Computed values

[SCAN+rVV10] α-cristobalite GeO2 (P41212), (101) surface, 12.3 Å film: E_vac − E_CBM = 5.1 eV
[r²SCAN] SrGd2O4 (Fd-3m), neutral Gd-on-Sr antisite, 28-atom cell (remark: doubtful): total magnetic moment per cell = 62.89 μB, maximum atom-resolved spin moment = 6.923 μB
[HSE] Cs2TlMnCl6, thin (110)-oriented layer, thickness ≈ 8 Å, indices referred to the ordered cell: maximum atom-resolved spin moment = 3.798 μB
[GW (G0W0 from r²SCAN)] BaTiO3 (barium titanate) (C2221, orthorhombic), Rb incorporated on the Ba sublattice (site 2 of 2), 1 of 6 replaced: computed HOMO-LUMO gap = 1.879 eV
[GGA-PBEsol] CoAgCu5 (11-20) surface (R3m, rhombohedral), t_film = 3.9 Å: DOS within ~0.2 eV of EF = 0.467 states/eV per atom, electron spin polarization in an energy window around EF = -45.07 %, maximum atom-resolved spin moment = 1.868 μB
[SCAN] Ag7AuSn (Imm2, orthorhombic) (remark: doubtful: it includes the strain energy of another functional's geometry): formation energy = 0.0 eV per atom
[HISS] TaCrGe, (10-10) film, about 12 Å thick (on the ordered crystal's own axes), with Nb for the outermost Ta (remark: doubtful): work function = 4.1 eV
[vdW-DF-cx] cubic zinc nitride, Ga incorporated on the Zn sublattice, 1 of 24 replaced (remark: doubtful: it includes the strain energy of another functional's geometry): energy of substitution = 0.0 eV
[GGA-PBEsol] CoPt4Zn (P4/mmm): shear sound speed (polycrystalline) = 2.295 km/s, θD from elastic constants = 318.1 K
[MACE-MPA-0 (machine-learned potential)] Ti2PdN (R-3m, rhombohedral): Hill shear modulus = 63.62 GPa, Young's modulus (Voigt–Reuss–Hill average) = 167.5 GPa, c11 = 242.7 GPa, c12 = 75.98 GPa, c13 = 107.1 GPa, c33 = 323.7 GPa
[r²SCAN+D3(BJ)-ATM+SOC] Hf3PTe3 (P21/m, monoclinic), I incorporated on the Te sublattice (4-fold site), 1 of 12 replaced: DOS within ~0.4 eV of EF = 0.358 states/eV per atom
[TM] Zr2VAl3 (R-3m), neutral Al-on-Zr antisite, 24-atom cell: DOS within ~0.4 eV of EF = 0.793 states/eV per atom